Calculated properties

At the r2SCAN on HSE06 geometries level, an O–Hf defect pair (O(i)–Hf(Zr)) in baddeleyite (ZrO2) (charge +1, spin 1/2, about C1 symmetry, nucleus: O with 1 Hf at 2.05 Å, 2 Zr at 2.09 to 2.15 Å and 1 O at 2.32 Å, 2.32 Å from the atom with the most spin) (remark: this charge is never the stable one; in a test radical the isotropic part was over 25% off the all-electron value) shows an isotropic part of the ¹⁷O hyperfine tensor of -24.5 MHz and an anisotropic ¹⁷O hyperfine coupling constant b (A∥ = a + 2b) of -17.8 MHz.
According to r2SCAN on HSE06 geometries, a Cu–Zr defect pair (Cu(i)–Zr(Hf)) in monoclinic HfO2 (charge +2, spin 1/2, about C1 symmetry, nucleus: O with 1 Cu at 1.91 Å and 3 Hf at 2.15 to 2.21 Å, 1.91 Å from the atom with the most spin) (remark: in a test radical the isotropic part was over 25% off the all-electron value) has an isotropic part of the ¹⁷O hyperfine tensor of -42.9 MHz and an anisotropic ¹⁷O hyperfine coupling constant b (A∥ = a + 2b) of -18.3 MHz.